Calculated properties

When the reaction Ru(acac)2(CO)2* → Ru(acac)(CO)2* + acac* on Al-terminated RuAl(100) precovered with 11.2 H per nm² (1.61 nm² cell, acac: acetylacetonate) is calculated with harmonic transition-state theory on RPBE//rev-vdW-DF2 (remark: the saddle is mainly another motion than the bond's breaking; may be too fast, as any rise to the separated fragments isn't counted), the decadic logarithm of the forward rate coefficient in s⁻¹ at 200 °C is 8.2, the decadic logarithm of the forward rate coefficient in s⁻¹ at 300 °C is 9.0 and the decadic logarithm of the forward rate coefficient in s⁻¹ at 400 °C is 9.7.

When thermal ALD of NiSi on Ni/Si-terminated NiSi(010) (axes b < a < c) from Ni(EtCp)2, then SiCl4, then H2 (doses: 10 Pa for 2 s then 100 Pa for 10 s then 100 Pa for 10 s, with 5 s purges) is calculated with a mean-field microkinetic model on RPBE//rev-vdW-DF2 (worse than guessing on published processes) (remark: this model missed its lab check; may include a sideways shift of the top layer, which this method favours; growth from the precursor alone may be false; the model has no sink for the precursor's carbon, so any that stays limits growth; no growth of NiSi; that may be false, as this functional puts deposition too far uphill), the net areal density of Ni atoms added per cycle at 100 °C is 0.00 atoms/nm², the net areal density of Si atoms added per cycle at 100 °C is 0.00 atoms/nm², the net areal density of Ni atoms added per cycle at 200 °C is 0.00 atoms/nm², the net areal density of Si atoms added per cycle at 200 °C is 0.00 atoms/nm², the net areal density of Ni atoms added per cycle at 300 °C is 0.00 atoms/nm² and the net areal density of Si atoms added per cycle at 300 °C is 0.00 atoms/nm².